SrY$_2$F$_8$ (C2/m, No. 12), -1.5% uniaxial deformation along [001]; PET-MAD-S 1.6 (machine-learned potential); volume: 13.1 Å³/atom